Q: What does DFT (r2SCAN) give for MgUB2O7 (Pbcm)?
A: The static relative permittivity is 6.8.

Task: estimate the hybrid DFT (HSE06) result for P3NSe3 (R3).
Answer: calculated minimum direct energy gap 2.48 eV

Q: What does DFT (r2SCAN) give for NaAgBi2S4 (R-3m, no. 166)?
A: The formation enthalpy is -0.60 eV/atom.

Task: estimate the DFT (r2SCAN) result for Hf2Ag (I4/mmm, no. 139).
Answer: magnetic moment 0.00 Bohr magnetons per atom

Q: What does r²SCAN+rVV10 give for Hf2Ir2GeSe (P-4m2, no. 115)?
A: The cell volume per atom is 18.9 Å³/atom.

Q: What does hybrid DFT (HSE06) give for hexagonal LiZnSb?
A: The calculated bandgap is 1.03 eV.

Q: What does DFT (r2SCAN) give for SrZnSbAs (P4/nmm)?
A: The calculated bandgap is 0.00 eV.

Q: What does r²SCAN, from the optical spectrum give for TlBi (Pm-3m, no. 221)?
A: The conduction-electron plasma energy is 8.36 eV.

Task: estimate the DFT (r2SCAN) result for Sr4NiPdAg2 (P-6m2, no. 187).
Answer: formation enthalpy -0.20 eV/atom

Q: What does DFT (r2SCAN) give for KI3O8 (P-421m, no. 113)?
A: The cell volume per atom is 18.2 Å³/atom.

Q: What does DFT (r2SCAN) give for YIr3B (Pm-3m)?
A: The mean absorption cross section per unit volume of a small sphere in water at wavelengths from 700 to 1350 nm is 4.7 μm² per μm³ and the mean absorption cross section per unit volume of a small sphere in water at wavelengths from 400 to 700 nm is 9.6 μm² per μm³.

Q: What does DFT-PBE give for CaNi2As2 (I4/mmm, no. 139)?
A: The formation enthalpy is -0.67 eV/atom.

Q: What does rev-vdW-DF2 give for ThCl2 (P-3m1, no. 164)?
A: The magnetic moment is 0.00 Bohr magnetons per atom.

Q: What does DFT-PBEsol give for Li3NiNCl (Pmm2)?
A: The ρ(300 K) is 5.9 μΩ-cm.

Task: estimate the rev-vdW-DF2 result for SrHBr (P4/nmm, no. 129).
Answer: formation enthalpy -1.49 eV/atom

Task: estimate the hybrid DFT (HSE06) result for CsPbBO3 (P213).
Answer: formation enthalpy -1.91 eV/atom

Q: What does DFT (r2SCAN) give for double perovskite Ba2DySbO6 (temperature: 300)?
A: The phonon thermal conductivity κph in the direction where it is highest, from the Boltzmann equation with r2SCAN at 300 K is 2.59 W/m-K, the isotope-pure κph at T = 300 K, averaged over directions (BTE, r2SCAN) is 2.60 W/m-K, the fractional four-phonon contribution to the inverse lifetime of heat-carrying phonons at 300 K from Boltzmann transport theory at the r2SCAN level is 16 % and the phonon mean free path at which the normalized cumulative κL reaches 0.5 (BTE with r2SCAN, T = 300 K) is 3.5 nm.

Q: What does DFT (r2SCAN) give for kyawthuite (BiSbO4)?
A: The formation enthalpy is -1.52 eV/atom.

Q: What does Boltzmann equation in r²SCAN give for LuAlTeO6 (P312) (temperature: 300)?
A: The average lattice thermal conductivity at 300 K (r2SCAN) is 13.2 W/m-K, the lowest directional κL at 300 K (r2SCAN, phonon BTE) is 11.54 W/m-K, the κph anisotropy ratio (max/min, 300 K, r2SCAN-BTE) is 1.22, the average phonon linewidth-to-frequency ratio at 300 K from the Boltzmann transport equation with r2SCAN is 0.8 % and the fraction of the phonon thermal conductivity carried by interband tunneling at 300 K (r2SCAN BTE) is 1 %.

Q: What does DFT (r2SCAN) give for Cs2KAsO4 (Imm2, no. 44)?
A: The static relative permittivity is 7.0.

Task: estimate the HSE06, of the electrons alone, at long wavelengths result for PO2 (Cc, no. 9).
Answer: n_max − n_min 0.113 and refr. index 1.573

Q: What does DFT (r2SCAN) give for CdReCO6 (P-1, no. 2)?
A: The static relative permittivity is 5.4.

Q: What does DFT (r2SCAN) give for AlTiO3I (R-3, no. 148)?
A: The formation enthalpy is -2.77 eV/atom.

Q: What does DFT (r2SCAN) give for K3Y(BO3)2 (Pnnm, no. 58)?
A: The static relative permittivity is 8.9.

Q: What does DFT-PBEsol give for BaHg2Sb2 (I4/mmm, no. 139)?
A: The cell volume per atom is 29.9 Å³/atom.

Q: What does DFT (r2SCAN) give for Y2AgCd (P4/mmm)?
A: The cell volume per atom is 24.9 Å³/atom.

Q: What does DFT (r2SCAN) give for Cd2OBr2 (I-4m2)?
A: The cell volume per atom is 26.3 Å³/atom.

Task: estimate the DFT (r2SCAN) result for RbAuP (Cmce, no. 64).
Answer: formation enthalpy -0.57 eV/atom

Task: estimate the r²SCAN+D4, averaged at 300 K result for Ga4P3SCl (Pmn21, no. 31).
Answer: mean hole effective mass mh* 0.33 mₑ

Task: estimate the r²SCAN with spin-orbit coupling result for Ag3TeCl (R3, no. 146).
Answer: αR (VBM, r2SCAN) 0.27 eV Å and r2SCAN VBM valley splitting 0.000 meV

Q: What does r²SCAN+rVV10 give for AuI2Cl (C2/m, no. 12)?
A: The formation enthalpy is -0.12 eV/atom.

Q: What does hybrid DFT (HSE06) give for Na2MgTiS4 (I-4, no. 82)?
A: The calculated bandgap is 3.41 eV.